First-principles data

SiH2Br2 + BH3 → SiH3Br + BH2Br (gas-phase ligand exchange) / ωB97X-D3(BJ) / r_Si–H (new bond in product 1) 1.48 Å / Mayer bond order of the new Si-H bond in the first product 0.95 / net atomic charge of Si in the first product by Hirshfeld partitioning 0.31 e / B-Br bond length in the second product (bond formed by the reaction) 1.89 Å / BO_Mayer(B–Br) of the new bond in product 2 1.34 / Hirshfeld charge of the boron atom in the second product 0.15 e
reactant complex (RC) of the oxidative addition NiCl2(g) + SiHCl3(g) → NiH(SiCl3)Cl2(g), triplet / ωB97X-D3(BJ) / Si–H distance (bond broken in the reaction) 1.46 Å / bond order (Mayer) of the Si–H bond broken on going from reactants to products 0.95 / Ni–Si distance (bond formed in the reaction) 3.59 Å / Ni-Si MBO (bond formed on reaction) 0.00 / Ni–H distance (bond formed in the reaction) 3.81 Å / Ni-H MBO (bond formed on reaction) 0.00
the third transition state in the aqueous cleavage of the Si-H bond of Si(OH)3-H by NH2O⁻, 3 further explicit waters, etchant at 1 mol/L, associative path; at this point: H transfer / B3LYP-D4/C-PCM / Si-H bond distance (bond to the leaving group) 3.516 Å / imaginary-mode frequency νi (magnitude) 781 cm^-1
first-order saddle point along the gas-phase silylation pathway from SiH3N(CH3)2 + Si2Cl6 to CH3N(CH3)SiH2SiCl3 + SiHCl3, singlet path / ωB97X-D3(BJ) / Si-H distance (breaking bond) 1.77 Å / MBO of the breaking Si–H bond 0.28 / breaking-bond distance r(Si–Si) 2.77 Å / Mayer bond order for the silicon–silicon bond being cleaved 0.42 / forming-bond distance r(Si–Si) 2.69 Å / Mayer bond-order index for the developing Si-Si bond 0.44
transition state for the gas-phase ligand-exchange reaction SiH2I2 + Al(CH3)2Cl → SiHClI2 + AlH(CH3)2, singlet path / ωB97X-D3(BJ) / Si-H distance (breaking bond) 1.60 Å / MBO of the breaking Si–H bond 0.56 / Al-Cl distance (breaking bond) 2.27 Å / MBO of the breaking Al–Cl bond 0.65 / Si···Cl separation in the nascent bond 2.34 Å / Mayer bond order between the bond-forming Si and Cl atoms 0.64
first transition state in the aqueous cleavage of the Si-H bond of Si(OSiH3)2(SiH3)-H (a cluster model of silicon's native oxide) by water (helped by NH3), 3 further explicit waters, etchant at 1 mol/L, associative path; at this point: Si-O forms and H transfer / B3LYP-D4/C-PCM / Si-H bond distance (bond to the leaving group) 1.488 Å / imaginary-mode frequency νi (magnitude) 796 cm^-1 / interatomic distance r(Si-O) for the developing bond 1.898 Å / forming bond–leaving group bond angle 85 °
second transition state in the aqueous oxidation of the Si-H bond of Si(OSiH3)(SiH3)2-H (a cluster model of silicon's native oxide) by peracetic acid with HF, 3 further explicit waters, etchant at 1 mol/L, its parts already together, multistep oxidation; at this point: H-O forms, Si-H breaks, O-O breaks and 3 H transfers / B3LYP-D4/C-PCM / Si-H bond distance (bond to the leaving group) 1.588 Å / imaginary-mode frequency νi (magnitude) 471 cm^-1
fifth transition state in the aqueous cleavage of the Si-H bond of SiH2(NH2)-H (a cluster model of hydrogen-rich nitride or polysilazane) by F⁻, 3 further explicit waters, etchant at 1 mol/L, associative path; at this point: 2 H transfers / B3LYP-D4/C-PCM / Si-H bond distance (bond to the leaving group) 5.141 Å / imaginary-mode frequency νi (magnitude) 1324 cm^-1